Calculated properties

Formula & Space group & System & Functional & Remark & Result & experimental value \\
\hline
CdMgSe₄Zn₂ & #25 & point defect Hg_{Mg}, 1-in-4 replacement & r2SCAN & - & cell length a 4.126 Å; b 4.130 Å; lattice constant c 11.84 Å; average bond length at the dopant site (4 nearest neighbors) 2.658 Å; change in average atomic volume 0.720 % & - \\
HfTa2Nb3C6 & P3m1 & P substituting for C (site 5 of 6), 1 in 24 & r2SCAN & - & cell length a 3.200 Å; lattice constant c 15.71 Å; average bond length at the dopant site (6 nearest neighbors) 2.449 Å; change in average atomic volume 1.941 % & - \\
wurtzite zinc(II) sulfide & - & point defect Cr_{Zn}, 5.56% Cr doping & r2SCAN & - & cell length a 3.806 Å; lattice constant c 6.275 Å; average bond length at the dopant site (4 nearest neighbors) 2.387 Å; change in average atomic volume 0.475 % & - \\
calcium metagermanate & #148 & - & r2SCAN & - & cell length a 5.159 Å; lattice constant c 15.18 Å; mass density 4.577 g/cm^3; average nearest-neighbor distance 1.967 Å; shortest interatomic distance d_min 1.895 Å & CaGeO3 (perovskite, Pnma): density 5.17 g/cm³ \\
In4Al3As6Sb & Cm & Pb substituting for In (site 1 of 4), 1 in 12 & r2SCAN & - & cell length a 7.362 Å; b 4.248 Å; lattice constant c 24.49 Å; average bond length at the dopant site (4 nearest neighbors) 2.783 Å; change in average atomic volume 1.151 % & - \\
ISY & - & point defect Se_{S} in a sheet, 1-in-12 replacement & r2SCAN & - & cell length a 4.197 Å; b 5.369 Å; vertical distance between the top and bottom atoms 6.715 Å; average bond length at the dopant site (4 nearest neighbors) 2.822 Å; per-atom area change ΔA/A0 0.537 % & - \\
L12 FePt₃ & #221 & - & r2SCAN & not the ground state & cell length a 3.890 Å & a = 3.858 Å (AuCu3 I type (L1_2)) \\
SSeW & #187 & point defect Fe_{W} (next to 6 S), 1-in-8 replacement & r2SCAN+D3(BJ) & - & cell length a 3.241 Å; lattice constant c 12.64 Å; average bond length at the dopant site (6 nearest neighbors) 2.375 Å; change in average atomic volume -0.221 % & - \\
Ba2LaIrO6 & R-3 & - & r2SCAN & - & cell length a 6.095 Å; lattice constant c 14.67 Å & - \\
L12 Pd₃Sn & - & point defect Re_{Pd}, 1-in-24 replacement & r2SCAN & - & cell length a 4.011 Å; average bond length at the dopant site (12 nearest neighbors) 2.829 Å; change in average atomic volume 0.182 % & - \\
InGaP2 & Cm & Sn substituting for In (site 1 of 2), 12.5% Sn & r2SCAN & - & cell length a 13.29 Å; b 4.003 Å; lattice constant c 7.034 Å; average bond length at the dopant site (4 nearest neighbors) 2.570 Å; change in average atomic volume 0.914 % & - \\
Al₂AuTi₃ & #123 & - & r2SCAN & - & cell length a 2.843 Å; lattice constant c 12.04 Å & - \\
NbRh & #123 & vanadium on the niobium site, 1-in-16 replacement & r2SCAN & - & cell length a 2.845 Å; lattice constant c 3.833 Å; average bond length at the dopant site (12 nearest neighbors) 2.745 Å; change in average atomic volume -0.804 % & - \\
FeGeSc & #129 & point defect Cr_{Fe}, 1-in-8 replacement & PBEsol & - & cell length a 3.744 Å; lattice constant c 6.681 Å; average bond length at the dopant site (12 nearest neighbors) 2.687 Å; change in average atomic volume 0.964 % & - \\
AgAlCo₂ & #187 & point defect Mg_{Ag}, 1-in-9 replacement & PBEsol & - & cell length a 2.668 Å; lattice constant c 8.196 Å; average bond length at the dopant site (12 nearest neighbors) 2.692 Å; change in average atomic volume -0.358 % & - \\
VB3 & C2/m & - & r2SCAN & - & cell length a 7.587 Å; b 2.941 Å; lattice constant c 5.890 Å & - \\
AsPb₃Zr₅ & #193 & point defect Sn_{As}, 1-in-4 replacement & r2SCAN & - & cell length a 8.805 Å; lattice constant c 6.017 Å; average bond length at the dopant site (8 nearest neighbors) 2.865 Å; change in average atomic volume 0.807 % & - \\
AlCdCuTe₃ & #8 & point defect Mn_{Cu}, 1-in-6 replacement & r2SCAN & - & cell length a 14.54 Å; b 4.459 Å; lattice constant c 6.212 Å; average bond length at the dopant site (4 nearest neighbors) 2.728 Å; change in average atomic volume 1.801 % & - \\
Cu₂Ni₃Y & #191 & point defect Co_{Ni}, 1-in-18 replacement & PBEsol & - & cell length a 4.880 Å; lattice constant c 3.914 Å; average bond length at the dopant site (8 nearest neighbors) 2.412 Å; change in average atomic volume 0.002 % & - \\
indium(II) telluride-II & - & point defect Ge_{In}, 1-in-16 replacement & r2SCAN & - & cell length a 6.214 Å; average bond length at the dopant site (6 nearest neighbors) 3.047 Å; change in average atomic volume -0.649 % & - \\
Ge₂S₃Sb₄Te₅ & #8 & point defect Br_{S} (site 1 of 3), 1-in-9 replacement & r2SCAN+rVV10 & - & cell length a 7.135 Å; b 4.169 Å; lattice constant c 26.93 Å; average bond length at the dopant site (6 nearest neighbors) 3.160 Å; change in average atomic volume 1.824 % & - \\
F₂H₂Sn & #4 & sheet, layer number N = 1 & rVV10 & doubtful: a label or description may not fit the structure that was computed & cell length a 5.032 Å; b 5.201 Å & - \\
Ti3WFe2 & P4/mmm & - & r2SCAN & - & cell length a 2.987 Å; lattice constant c 9.317 Å; mass density 8.774 g/cm^3; average nearest-neighbor distance 2.595 Å; average bond length from W to its 14 closest atoms 2.872 Å & - \\
IrMo₃ & #223 & point defect Pb_{Ir}, 6.25% Pb doping & r2SCAN & - & cell length a 4.980 Å; average bond length at the dopant site (12 nearest neighbors) 2.855 Å; change in average atomic volume 0.748 % & - \\